Simulation summary

According to r2SCAN, an In atom (bonded to 5 O; 3.29 Å from the defect) at an O vacancy holding one H (charge +1; as H on metal; the missing O was bonded to 4 In; nearest metals In at 1.9 Å, In at 2.3 Å, In at 2.6 Å, In at 2.8 Å and In at 3.3 Å) in a-In-Ga-O (cation ratio In:Ga = 3:1) (remark: not checked against measurements; a learned potential made the glass; without the cell's charged background, about 0.2 eV higher per unit of positive charge; with the core hole its sign may differ) has an In 1s XPS binding energy shift (initial-state approximation) referenced to the mean of all In sites in the defect-free film of -0.34 eV and a ΔEB(In 1s, initial state) with respect to the same site in the defect-free cell of -0.08 eV.